With harmonic transition-state theory on rev-vdW-DF2, we obtain for the surface reaction *SiO → *O + *Si on the Mo(110) surface already carrying 10.7 oxygen atoms per nm² (1.12 nm² cell) (remark: this method missed its lab check on clean surfaces' barriers; the layer has a lower arrangement that the search missed; the saddle has no imaginary mode on a rigid slab; the layer rearranges into a higher form than its reference, and a lower one may exist; any barrier to entering the layer is left out) a log10 of the reactive uptake coefficient at 300 °C, excluding site blocking by the layer of 0.0.
Calculations on the reaction HCl* → Cl* + H* on Al-terminated θ-CuAl2(001) precovered with 5.5 Cl per nm² (1.46 nm² cell) with harmonic transition-state theory on RPBE//rev-vdW-DF2 (remark: any barrier to entering the layer is left out) yield a log10 of the reactive uptake coefficient at 300 °C, excluding site blocking by the layer of -7.3.
Calculations on the dissociation of MoOCl4* into MoOCl3* and Cl* on the Si-terminated (112) surface of tetragonal MoSi2 precovered with 16.9 Si/nm² (1.24 nm² cell) with harmonic transition-state theory on RPBE//rev-vdW-DF2 (remark: the layer has a lower arrangement that the search missed; the saddle has no imaginary mode on a rigid slab; the surface itself rearranges; counts from the reactant's rearranged layer; the saddle is mainly another motion than the bond's breaking; may be too fast, as any rise to the separated fragments isn't counted) yield a log10 of the fraction of gas-phase collisions with the surface that lead to reaction at 300 °C of 0.0.
Calculations on the surface reaction HCOOH(ads) → HCO(ads) + OH(ads) on CO-covered Ru(0001) (9.8 CO per nm²) (1.02 nm² cell) with harmonic transition-state theory on r2SCAN+rVV10//rev-vdW-DF2 (remark: the same calculation in rev-vdW-DF2 missed its lab check on clean surfaces' barriers; the barrier may be too high, as the path starts above the reactants' lowest state; any barrier to entering the layer is left out) yield a log10 of the reactive uptake coefficient at 300 °C, excluding site blocking by the layer of -1.8.